Simulation summary

With r2SCAN, we obtain for a (10-13) slab of Ag2B2LuNaPt6 (space group P6/mmm) a surface energy of 1.40 J/m2.
Calculations on a (11-20) slab of ordered Cd0.5Zn0.5S (space group R32) with r2SCAN+rVV10 yield a surface energy of 0.38 J/m2.
With r2SCAN, we obtain for a (311) slab of Ni7O8 (space group Fm-3m) (remark: may be polar) a surface energy of 1.75 J/m2.
Calculations on a (101) slab of Al2Be2GeNiO8 (space group P21/m) with r2SCAN+U yield a surface energy of 2.19 J/m2.
With PBEsol, we obtain for a (10-14) slab of CN3Ta4 (space group P63/mmc) a surface energy of 3.08 J/m2.
Calculations on a (211) slab of Ge2InLa2 (space group P4/mbm) with r2SCAN+rVV10 yield a surface energy of 1.01 J/m2.
With r2SCAN+rVV10, we obtain for a (01-18) slab of ordered MgTe0.8Se0.2 (space group R3m) a surface energy of 0.59 J/m2.
Calculations on a (10-11) slab of Au2Cu3Y (space group R3m) with r2SCAN yield a surface energy of 1.34 J/m2.
Calculations on a (100) slab of O3Rb2Sn2 (space group I213) with r2SCAN yield a surface energy of 0.48 J/m2.
With r2SCAN, we obtain for a (01-15) slab of ordered Ba0.25Sr0.75Te0.5Se0.5 (space group R-3m) a surface energy of 0.48 J/m2.
Calculations on a (110) slab of CaS5Si2 (space group C2/m) with r2SCAN yield a surface energy of 0.12 J/m2.
With r2SCAN+rVV10, we obtain for a (010) slab of ordered CdSn0.5Ge0.5N2 (space group Pmn21) a surface energy of 1.27 J/m2.
Calculations on a (001) slab of Al7Ti3 (space group C2/m) with r2SCAN yield a surface energy of 1.27 J/m2.
With r2SCAN, we obtain for a (210) slab of NiSiZr (space group Pnma) (spin-restricted) a surface energy of 2.10 J/m2.
With r2SCAN, we obtain for the (11-21) surface of MoAs (space group P-6m2) a surface energy of 1.68 J/m2.
Calculations on a (11-23) slab of BiMgPd (space group P63/mmc) with r2SCAN+rVV10 (remark: perhaps lowered by a distortion) yield a surface energy of 0.50 J/m2.